DFT results

With r²SCAN+rVV10, we obtain for ammonium tetrafluoroaluminate (P4$_2$/mbc, tetragonal) an electrons per atom (filled shells, F 2p) of 5.7 and a band centre from the valence band top (filled shells, F 2p) of -1.73 eV.

Calculations on Na2Cu2UTe4 (C2/m) with r²SCAN+rVV10 yield a quadrupole coupling size (Cu) of 7.91 MHz and a highest NQR line (Cu) of 4.42 MHz.

With r²SCAN shifted to the HSE06 gap, we obtain for RbVO$_2$(IO$_3$)$_2$ (P$\bar{1}$, triclinic) a refractive index at 589 nm (at 42° from a) of 1.93, a refractive index at 589 nm (at 46° from c) of 2.04 and a refractive index at 589 nm (at 3° from b) of 2.05.

Calculations on the lanthanum gold germanide LaAu$_4$Ge (Cmcm, orthorhombic) with DFT (r2SCAN) yield a nearest neighbours (Au–Ge) of 2.57 Å, a nearest neighbours (Au–Au) of 2.74 Å and a nearest neighbours (La–Au) of 3.03 Å.

With DFT (r2SCAN), we obtain for the lanthanum nickel boride LaNi$_2$B (P6$_2$22, hexagonal) a quadrupole coupling size (Ni) of 22.4 MHz, a highest NQR line (Ni) of 11.8 MHz, a field gradient Vzz (B) of -0.93 ×10²¹ V/m², a field gradient's asymmetry (B) of 0.31, a quadrupole coupling size (B) of 0.911 MHz and a highest NQR line (B) of 0.463 MHz.

With DFT (r2SCAN), we obtain for the lanthanum palladium gold silicide La$_2$Pd$_4$AuSi$_3$ (P$\bar{4}$m2, tetragonal) a field gradient Vzz (La) of -3.98 ×10²¹ V/m², a field gradient's asymmetry (La) of 0.55, a quadrupole coupling size (La) of 19.8 MHz and a highest NQR line (La) of 4.11 MHz.

With r²SCAN+rVV10, we obtain for calcium selenogallate (Cccm, orthorhombic) a nearest neighbours (Ga–Se) of 2.39 Å and a nearest neighbours (Ca–Se) of 3.12 Å.

With DFT (r2SCAN), we obtain for the magnesium mercury sulfide MgHgS$_2$ (P$\bar{4}$m2, tetragonal) a bulk modulus of 59 GPa.